Computed values

formula	symmetry	functional	net moment [μB per atom]
orthorhombic GdRu2SiC	Cmcm	PBE+U	1.42